Simulation summary

Formula & Space group & Case & Method & Remark & Result \\
\hline
SrCuGe(11$\bar{2}$0) & P6$_3$/mmc, #194 & 6.2 Å film & DFT (LDA) & doubtful: it includes the strain energy of another functional's geometry & surface energy 1.2 J/m2 \\
CuNi$_2$Au$_3$Ag$_3$In$_6$ & R3, #146 & - & PET-OMat-S (machine-learned potential) & - & bulk modulus 81 GPa \\
Ti$_2$PtNi$_2$ & - & slab cut parallel to the (100) plane, about 10 Å thick (on the ordered crystal's own axes), with Fe for the outermost Ni & DFT-r2SCAN & doubtful & density of states within about 0.2 eV of the Fermi level 0.779 states/eV per atom; spin polarisation near the Fermi level -23.18 %; largest spin moment on one atom 3.109 μB \\
MgMn$_2$F$_6$(0001) & R$\bar{3}$, #148 & 10.1 Å film & r2SCAN+rVV10 & - & largest spin moment on one atom 4.414 μB \\